Computed values

Within HSE06+D3, a sheet of Hf2SSe3 (P2/m) (2 layers) is found to have a mean NN distance of 2.605 Å, a distance between the outermost atomic planes of 9.499 Å and an average interlayer spacing of 6.295 Å.
Mg2Y2Cu(0 1 0) surface (No. 72) (13.5 Å film) was studied in DFT-r2SCAN, where its mean NN distance equals 2.809 Å, its distance between the top and bottom atomic planes of the slab equals 11.22 Å and its closest atom–atom distance equals 2.734 Å.
An atomically thin sheet of PbAt2 (No. 166) (1 layer) was studied in r2SCAN+rVV10, where its mean NN distance equals 3.317 Å, its distance between the outermost atomic planes equals 3.952 Å and its a equals 4.614 Å.
Cs3PtO4(1 0 0) surface (No. 139) (13.5 Å film) was studied in DFT-r2SCAN, where its mean NN distance equals 2.282 Å, its distance between the top and bottom atomic planes of the slab equals 12.38 Å and its closest atom–atom distance equals 1.842 Å.